[r2SCAN+rVV10] AlPS4 in P-42c, No. 112: crystallographic density D_x = 2.14 g/cc, signed distance to the hull of all other phases (positive above) = -17 meV atom⁻¹, cohesive energy = 3.95 eV/atom
[r2SCAN+rVV10] Sn6Nb5S16 in Cm, No. 8: Wulff-shape surface energy Σγ_hkl A_hkl/ΣA_hkl = 0.51 J/m², largest {hkl} Wulff area fraction = 46 %, equilibrium morphology flatness = 2.34, equilibrium crystal shape (ECS) elongation = 1.09, Wulff shape sphericity Ψ = 0.81, nanoparticle formation energy (size 5 nm) = -0.818 eV/atom
[r²SCAN] Mn6Ge in P-1, No. 2: bulk modulus = 75 GPa
[r2SCAN+rVV10] Ba7Cu2Bi in P4bm: crystallographic density D_x = 4.74 g/cc, signed distance to the hull of all other phases (positive above) = 86 meV atom⁻¹, cohesive energy = 2.87 eV/atom, DOS at the Fermi level = 0.57 per eV per atom